With GGA-PBE, we obtain for a (100) slab of TiGeSb (space group P4/nmm, no. 129) (3.7 Å thick film) (remark: doubtful: it includes the strain energy of another functional's geometry) a specific surface energy of 1.04 J/m².
With r²SCAN, we obtain for Ti₂N₂O (space group Cc, no. 9) an average volume per atom of 10.5 Å^3/atom.
When NaCl (Fm-3m) is measured, the formation enthalpy is -411.15 kJ/mol (halite, 298 K). With SCAN, we obtain for B1 NaCl (remark: doubtful: it includes the strain energy of another functional's geometry) a formation energy per atom of -2.10 eV/atom.
Calculations on neutral V_Ag in AgCuIn₂S₄ (space group I-4, no. 82) (32-atom supercell, referenced to the pure elements) with PBE+D3(BJ) (remark: doubtful: it includes the strain energy of another functional's geometry) yield a ΔE_f of 0.86 eV.
Calculations on a (101) slab of Mn₂B (space group I4/mcm, no. 140) (6.4 Å thick film) with GGA-PBE (remark: doubtful) yield a work function of 4.51 eV.
With MS2, we obtain for neutral Co_Ni in NiCo₂S₄ (space group I4₁/amd, no. 141) (28-atom supercell) an electronic DOS in a window of about ±0.4 eV centered on the Fermi energy of 0.559 states/eV per atom.
When CdF2 (Fm-3m) is measured, the ionisation energy is 11.7 eV (photoemission threshold, UPS). Calculations on a (111) slab of fluorite CdF₂ (15.9 Å thick film) with GGA-PBE yield an E_vac − E_VBM of 8.26 eV.
With GGA-PBEsol, we obtain for As substituting for Ge in Si6C5Ge (space group R3) (1 in 4) a lattice constant a of 5.560 Å, a c-axis lattice parameter of 15.82 Å, an average distance from the impurity site to the 4 nearest atoms of 2.259 Å and a lattice volume change on a per-atom basis of -0.174 %.
Calculations on a (110) slab of Li₂ClF (space group P4/mmm, no. 123) (4.8 Å thick film) with r2SCAN+D3(BJ) (remark: doubtful: the cells may differ in a second way, such as a distortion that only some of them made, so their differences needn't come from the stated change) yield an EA of 0.86 eV.
Calculations on Li₂TaNbO₆ (space group I4mm, no. 107) with SevenNet-0 (machine-learned potential) yield a largest normal-mode wavenumber at the simulation cell's Brillouin-zone center of 933.6 cm⁻¹.
With GGA-PBEsol, we obtain for the (11-20) surface of InAlAsSb (space group P3m1) (8.5 Å film) an EA of 3.96 eV.
With WC, we obtain for a 2D sheet of Ge₄H (Cl substituted for the outermost H atoms) an EA of 5.31 eV.
With EAM (force field), we obtain for W₂Mo (space group Fmmm, no. 69) an average volume per atom of 15.8 Å^3/atom.
With GGA-PBE, we obtain for the (11-20) surface of KLuF4 (space group R-3m) (7.8 Å film) an EA of 1.32 eV.
With DFT-LDA, we obtain for the (110) surface of B2 YIr (space group Pm-3m) (4.8 Å film) a work function of 3.34 eV.
Calculations on O_B in AlB2-type ZrB₂ (1 of 16 replaced) with optB88-vdW yield an electronic DOS in a window of about ±0.4 eV centered on the Fermi energy of 0.176 states/eV per atom.
With DFT-LDA, we obtain for a 2D sheet of InTe (space group P6₃/mmc, no. 194) (N = 2 layers) an E_vac − E_VBM of 5.13 eV.
Calculations on a (11-20) slab of InAl₂P₃ (space group P3m1, no. 156) (6.0 Å thick film) with PBE0@PBE yield an EA of 4.35 eV.
Calculations on a (001) slab of SiGe (space group C2/c, no. 15) (H-terminated 13.9 Å slab) with DFT-LDA yield an E_vac − E_VBM of 4.84 eV.
As measured, PbSe (Fm-3m) has an electron affinity of 4.2 eV. Calculations on a (110) slab of rock-salt PbSe (space group Fm-3m, no. 225) (8.8 Å thick film) with rVV10 yield an EA of 3.80 eV.
Calculations on Cd₄MgZn₃Se₃Te₅ (space group Pm, no. 6) with r²SCAN yield a calculated density of 5.359 g/cm3, an average nearest-neighbour interatomic distance of 2.610 Å, a lattice constant a of 7.626 Å, a b-axis length of 4.384 Å, a c-axis lattice parameter of 14.54 Å and a conventional-cell β of 99.94 deg.
Calculations on Mg₂Bi₃SbO₁₂ (space group Cmm2, no. 35) with r²SCAN yield a calculated density of 7.402 g/cm3, an average nearest-neighbour interatomic distance of 2.043 Å, a lattice constant a of 6.772 Å, a b-axis length of 6.795 Å, a c-axis lattice parameter of 9.646 Å and an avg. distance from Bi to its 6 NNs of 2.103 Å.
With DFT-LDA, we obtain for a sheet of Ta2S5 (space group C2/m) (1 layer) an EA of 5.89 eV.
With GGA-PBEsol, we obtain for the (111) surface of purple plague (Al2Au) (space group Fm-3m) (6.9 Å film) a specific surface energy of 1.19 J/m².